First-principles data

Within HSE06 hybrid DFT, Al4Ga2AuLa (space group P4/mmm, #123) is found to have a formation energy of -0.5 eV/atom.
Ni2Cu3FePd (space group P1, #1) was studied in MACE-MPA-0 (machine-learned potential), where its formation energy equals 0.0 eV/atom.
Ag6SiSO8 (space group I41/amd) was studied in DFT-LDA (remark: doubtful: it includes the strain energy of another functional's geometry), where its formation energy equals -1.2 eV/atom.
MgCd2Zn3O6 (space group P31m) was studied in AM05 (remark: doubtful: it includes the strain energy of another functional's geometry), where its formation energy equals -1.6 eV/atom.
TiHf2Zr3GeSi2 (space group Amm2, #38) was studied in GGA-PBEsol, where its formation energy equals -0.8 eV/atom.
Within HSE06 hybrid DFT, HgZnLi2Fr2Se4 (space group C222, #21) (remark: doubtful: it includes the strain energy of another functional's geometry) is found to have a formation energy of -1.1 eV/atom.
Within DFT-LDA, Nb3Te (space group Pm-3n) is found to have a formation energy of -0.3 eV/atom.
Ti5S4 (space group I4/m, #87) was studied in LAK (remark: doubtful: it includes the strain energy of another functional's geometry), where its formation energy equals -1.3 eV/atom.
ZrHf2Ba2O8 (space group C2/m, #12) was studied in DFT-LDA (remark: doubtful: it includes the strain energy of another functional's geometry), where its formation energy equals -3.6 eV/atom.
Within WC, Al2TiSr3O9 (space group P-3m1, #164) (remark: doubtful: it includes the strain energy of another functional's geometry) is found to have a formation energy of -3.0 eV/atom.
Within r²SCAN+rVV10, Nb3TaS8 (space group R3m, #160) (remark: doubtful: it includes the strain energy of another functional's geometry) is found to have a formation energy of -1.2 eV/atom.
Within GGA-PBEsol, Co3Ca2O5 (space group Cmmm, #65) is found to have a formation energy of -1.7 eV/atom.
As measured, MgGa (I41/a) has a formation enthalpy of -26 kJ/mol (referred to solid Mg and solid Ga). Within GGA-PBEsol, MgGa (space group P-6m2) is found to have a formation energy of -0.1 eV/atom.
TaNaN2 (space group I-42d, #122) was studied in vdW-DF3-opt1, where its formation energy equals -1.1 eV/atom.
Within PET-MAD-S 1.6 (machine-learned potential), GaInAg2Au8 (space group C2/m, #12) is found to have a formation energy of -0.1 eV/atom.
MoWZn2N4 (space group P-6m2, #187) was studied in GGA-PBEsol, where its formation energy equals -0.4 eV/atom.
Within GGA-PBEsol, LaCrCl3F3 (space group Fmm2) is found to have a formation energy of -2.5 eV/atom.
Within r²SCAN+rVV10, TiSn2Te2Se4 (space group C2/m, #12) (remark: doubtful: it includes the strain energy of another functional's geometry) is found to have a formation energy of -0.5 eV/atom.
AuNi2MgN (space group P4/mmm, #123) was studied in MACE-MPA-0 (machine-learned potential), where its formation energy equals -0.2 eV/atom.
Within r2SCAN meta-GGA, ZrRuAl (space group Cmcm) is found to have a formation energy of -0.7 eV/atom.
Within r2SCAN meta-GGA, In3Hg2ZnP3S3 (space group Cm, #8) is found to have a formation energy of -0.4 eV/atom.
Within PET-OMat-S (machine-learned potential), InY2N (space group Cmcm, #63) is found to have a formation energy of -1.1 eV/atom.
CASN (CaAlSiN3) (space group P2_1, #4) was studied in r2SCAN meta-GGA, where its formation energy equals -1.5 eV/atom.
Within GGA-PBEsol, AgFeO4 (space group I4_1/a, #88) is found to have a formation energy of -0.6 eV/atom.